reaction Ru(CH3)Cp(CO)2* → Ru(CH3)Cp(CO)* + CO* on Ru(0001) precovered with 1.9 (Cp) per nm², slab cell with a surface area of 1.59 nm² | harmonic transition-state theory on RPBE//rev-vdW-DF2 (remark: may be too fast, as any rise to the separated fragments isn't counted; the reactant is unbound in this method, so this means little) | log10 of the forward rate constant in s⁻¹ at 200 °C: 13.0 | log10 of the forward rate constant in s⁻¹ at 300 °C: 13.1 | log10 of the forward rate constant in s⁻¹ at 400 °C: 13.1
H-covered Ge(110) with one adatom bound to each topmost Ge, etch step (*Ge)(*GeH)GeI2 + HI(g) → (*Ge)GeI3 + *GeH2 (HI breaking the Ge-Ge chain bond; once the site has reacted with 1 HI), A_cell = 1.36 nm² | HSE06-D3(BJ)//r2SCAN+rVV10 (remark: not checked against measurements; other bonds change too) | ΔE (separated reactants → product): -1.52 eV
chromium solute at the Σ3[1-10](112) symmetrical tilt grain boundary in body-centered cubic molybdenum, solute concentration at the boundary of 1 atom/0.73 nm² | RPBE (remark: the same calculation in r2SCAN missed its lab check) | segregation energy at the most stable site, relative to a substitutional site in bulk Mo (negative = favorable segregation): -0.05 eV
amorphous Ga-Zn oxide (Ga:Zn = 1:5), O atom (bonded to 1 Ga and 2 Zn; to 1 Ga and 3 Zn without the defect; 3.77 Å from the defect) at interstitial H (charge -1; as a hydroxyl; nearest metals Zn at 2.4 Å, Zn at 2.6 Å, Zn at 2.7 Å, Zn at 2.7 Å and Zn at 2.7 Å) | LAK on r2SCAN geometries (remark: such values missed their lab check; a learned potential made the glass; metals trap two of the electrons, and in HSE06 such forms are almost never as stable as charge +1; includes a lasting rearrangement of the glass) | NQCC C_Q for ¹⁷O: 4.16 MHz
AlRh (space group Pm-3m), zinc diffusion by exchange with a vacancy, substitutional on the Rh site, paired with V_Rh | r2SCAN (remark: this method missed its lab check; an upper bound) | Ea for diffusion at constant cv: 3.46 eV
amorphous InGaZnO4 cooled from the melt at 3 K/ps, In atom (bonded to 5 O; to 6 O without the defect; 2.17 Å from the defect) at an O vacancy with one H 2.3 Å away (charge -1; as H on metal; the missing O was bonded to 2 In and 1 Ga; the metals nearest to the vacant site are Ga at 1.4 Å, In at 1.8 Å, In at 2.2 Å, Ga at 3.3 Å and Zn at 3.5 Å) | HSE06 on r2SCAN geometries (remark: such values missed their lab check, which had only other elements; a learned potential made the glass; metals trap two of the electrons, and in HSE06 such forms are almost never as stable as charge +1) | QCC C_Q for In-115: -286 MHz
substitutional F at the O site in a-InGaZnO with In:Ga:Zn = 2:3:1, fourfold-coordinated O site, originally 1.86 Å from Ga, 2.05 Å from Zn, 2.10 and 2.30 Å from two In, Fermi level at the bottom of the conduction band, ½F2 and ½O2 as references | r2SCAN (remark: a learned potential made the glass; not checked against measurements; one site in one model) | formation energy of the defect in the +1 charge state: -1.09 eV
reactant complex of the gas-phase protolysis ScCp2Cl + N2H4 → Sc(NH2NH)Cp2 + HCl, singlet state | ωB97X-D3(BJ) | interatomic distance R(Sc-Cl) for the bond cleaved during the reaction: 2.42 angstrom | Mayer bond order for the scandium–chlorine bond that undergoes cleavage in the reaction: 0.90 | interatomic distance R(H-N) for the bond cleaved during the reaction: 1.02 angstrom | Mayer bond order for the hydrogen–nitrogen bond that undergoes cleavage in the reaction: 0.97 | d(Sc–N) for the bond formed by the reaction: 2.34 angstrom | Mayer bond order of the new Sc–N bond made by the reaction: 0.46